When (0001)-oriented wurtzite Al0.67Sc0.33N between shorted (111)-oriented platinum electrodes (10 cation planes thick, ordered alloy with zigzag chains of the rarer cation, fcc Pt strained to fit the film, abrupt single-domain model) is calculated with RPBE on r²SCAN+rVV10 geometries (remark: the same calculation in HSE06 missed its lab check), the electron injection barrier at the electrode from which the polarization points away is 1.67 eV, the electron Schottky barrier height with polarization pointing toward the interface is 1.96 eV, the E_F − E_V at the interface that the polarisation points away from is 1.32 eV and the hole barrier height for polarization directed toward the interface is 1.02 eV.
We ran TASK on r²SCAN+rVV10 geometries on a shorted capacitor of wurtzite Al0.67Sc0.33N (0001) between Al(111) electrodes (8 cation planes thick, ordered alloy with zigzag chains of the rarer cation, fcc Al strained to fit the film, abrupt single-domain model, with 1 N removed and 1 O added for each outermost cation at its top interface, polarized away from the top interface) (remark: the same calculation in HSE06 missed its lab check) and found that its electron injection barrier at the electrode from which the polarization points away is 0.98 eV, its electron Schottky barrier height with polarization pointing toward the interface is 1.56 eV, its E_F − E_V at the interface that the polarisation points away from is 3.07 eV and its hole barrier height for polarization directed toward the interface is 2.49 eV.